HSE06 hybrid DFT predicts that a carbon-on-oxygen substitution in rutile GeO₂ (q = -1, spin S = 1/2) has a nearest-neighbor C–Ge distance (3 Ge atoms) of 1.88 angstrom and a spring constant along the C–Ge axis for each of the 3 nearest Ge atoms of 17.8 eV/Å².